First-principles data

1. Zr at the Σ17 (530)[001] symmetrical tilt grain boundary in body-centred cubic Mo, 1 solute atom per 0.87 nm²: r2SCAN (remark: only its sign was checked against measurements) change in ideal work of separation per segregant atom, Rice-Wang thermodynamic model, segregant remaining at its as-fractured site (negative if embrittling) -0.16 eV, W$_{sep}$(segregated) − W$_{sep}$(clean), as-cleaved solute position -0.03 J/m2
2. Ag at the Σ9 (111)/($\bar{1}$$\bar{1}$5)[1$\bar{1}$0] ATGB of fcc Cu, 1 solute atom per 1.00 nm²: r2SCAN (remark: only its sign was checked against measurements) change in ideal work of separation per segregant atom, Rice-Wang thermodynamic model, segregant remaining at its as-fractured site (negative if embrittling) -0.15 eV, W$_{sep}$(segregated) − W$_{sep}$(clean), as-cleaved solute position -0.02 J/m2
3. B-doped Σ13 (31$\bar{4}$0)[0001] symmetric tilt grain boundary in hcp Ru, 1 solute atom per 0.83 nm²: PBEsol (remark: only its sign in r2SCAN was checked against measurements) Rice-Wang strengthening energy per solute atom (positive = strengthening, negative = embrittling), solute in its most stable site on either fracture surface 0.02 eV